{"compound": "Ca3CuAl3Ge2", "space_group": "P-62m", "method": "DFT (PBEsol)", "elastic constant C33 [GPa]": 134.1, "elastic constant C44 [GPa]": 65.86, "Poisson's ratio (Hill average)": 0.177, "longitudinal speed of sound in a polycrystal [km/s]": 5.964, "transverse speed of sound in a polycrystal [km/s]": 3.737, "elastic Debye temperature [K]": 452.9}
{"compound": "NaRhTe2", "space_group": "R-3m", "method": "DFT (PBEsol)", "elastic constant C33 [GPa]": 46.24, "elastic constant C44 [GPa]": 15.54, "Poisson's ratio (Hill average)": 0.293, "longitudinal speed of sound in a polycrystal [km/s]": 3.402, "transverse speed of sound in a polycrystal [km/s]": 1.842, "elastic Debye temperature [K]": 209.5}
{"compound": "Cd2AsCl", "space_group": "I-42d", "method": "DFT (PBEsol)", "elastic constant C33 [GPa]": 54.99, "elastic constant C44 [GPa]": 13.60, "Poisson's ratio (Hill average)": 0.390}
{"compound": "CsNa2YCl6", "space_group": "R3", "method": "r2SCAN meta-GGA", "elastic constant C33 [GPa]": 27.28, "elastic constant C44 [GPa]": 6.87, "Poisson's ratio (Hill average)": 0.316, "longitudinal speed of sound in a polycrystal [km/s]": 3.131, "transverse speed of sound in a polycrystal [km/s]": 1.625, "elastic Debye temperature [K]": 175.1}
{"compound": "CsNa2SbO4", "space_group": "I-42m", "method": "DFT (PBEsol)", "elastic constant C33 [GPa]": 44.39, "elastic constant C44 [GPa]": 15.99, "Poisson's ratio (Hill average)": 0.301, "longitudinal speed of sound in a polycrystal [km/s]": 3.865, "transverse speed of sound in a polycrystal [km/s]": 2.063, "elastic Debye temperature [K]": 261.6}
{"compound": "Ba4SbAs", "space_group": "P4/mmm", "method": "HSE06 hybrid DFT", "elastic constant C33 [GPa]": 52.14, "elastic constant C44 [GPa]": 8.26, "Poisson's ratio (Hill average)": 0.305, "longitudinal speed of sound in a polycrystal [km/s]": 2.980, "transverse speed of sound in a polycrystal [km/s]": 1.578, "elastic Debye temperature [K]": 149.7}
{"compound": "V3Ta2WC6", "space_group": "P4mm", "method": "DFT (PBEsol)", "elastic constant C33 [GPa]": 672.6, "elastic constant C44 [GPa]": 166.9, "Poisson's ratio (Hill average)": 0.231, "longitudinal speed of sound in a polycrystal [km/s]": 7.560, "transverse speed of sound in a polycrystal [km/s]": 4.469, "elastic Debye temperature [K]": 687.0}
{"compound": "Ba2Al7Sn", "space_group": "P-4m2", "method": "DFT (PBEsol)", "elastic constant C33 [GPa]": 108.3, "elastic constant C44 [GPa]": 48.80, "Poisson's ratio (Hill average)": 0.218, "longitudinal speed of sound in a polycrystal [km/s]": 5.040, "transverse speed of sound in a polycrystal [km/s]": 3.027, "elastic Debye temperature [K]": 346.3}
{"compound": "KIrSe2", "space_group": "P-3m1", "method": "PBEsol0", "elastic constant C33 [GPa]": 94.13, "elastic constant C44 [GPa]": 31.07, "Poisson's ratio (Hill average)": 0.263, "longitudinal speed of sound in a polycrystal [km/s]": 4.104, "transverse speed of sound in a polycrystal [km/s]": 2.327, "elastic Debye temperature [K]": 273.2}
{"compound": "Cs2SnCl4Br2", "space_group": "I4/mmm", "method": "DFT-LDA", "elastic constant C33 [GPa]": 26.25, "elastic constant C44 [GPa]": 13.37, "Poisson's ratio (Hill average)": 0.282, "longitudinal speed of sound in a polycrystal [km/s]": 2.743, "transverse speed of sound in a polycrystal [km/s]": 1.512, "elastic Debye temperature [K]": 162.4}
{"compound": "TlSnSe3", "space_group": "P-31m", "method": "rVV10", "elastic constant C33 [GPa]": 33.66, "elastic constant C44 [GPa]": 2.52, "Poisson's ratio (Hill average)": 0.372}
{"compound": "CaFeMnP2", "space_group": "I-4m2", "method": "HSE06 hybrid DFT", "elastic constant C33 [GPa]": 98.78, "elastic constant C44 [GPa]": 64.10, "Poisson's ratio (Hill average)": 0.137, "longitudinal speed of sound in a polycrystal [km/s]": 6.526, "transverse speed of sound in a polycrystal [km/s]": 4.234, "elastic Debye temperature [K]": 566.3}